First-principles data

When the initial uptake of tricarbonyl(trimethylenemethane)ruthenium after the inhibitor thiophene (100 Pa; a full layer wherever it stays) on bare Ru(0001) surface relative to amorphous SiO2 with 4.1 OH nm⁻² (precursor supplied at 10 Pa) is calculated with transition-state theory on optB88-vdW//r2SCAN+rVV10 (no better than guessing on published processes) (remark: r2SCAN+rVV10 missed its lab check on sticking probabilities; first steps on ideal surfaces, not a film's selectivity; one patch of a glass that a learned potential made; the reference surface relaxed to a lower form; the slab has a lower form; this approach missed its lab check on selectivity; uptake on Ru(0001) may be too high), the log10 of the relative uptake rate on Ru(0001) versus SiO2 at 150 °C is 0.8.